Simulation summary

PtSe [P4<sub>2</sub>/mmc]
functional: r²SCAN
max. Γ phonon freq. (computed cell): 286.1 1/cm

Pd<sub>2</sub>AlSn<sub>3</sub> [Pn-3m]
functional: r²SCAN
max. Γ phonon freq. (computed cell): 188.8 1/cm